First-principles data

| crystal | symmetry | functional | remark | ΔH_f [eV per atom] |
|---|---|---|---|---|
| CaLa2Se3 | P-3m1 | SCAN | doubtful: it includes the strain energy of another functional's geometry | -2.2 |
| Ni2Ru3Si5 | R-3m | N12 | doubtful: it includes the strain energy of another functional's geometry | -0.6 |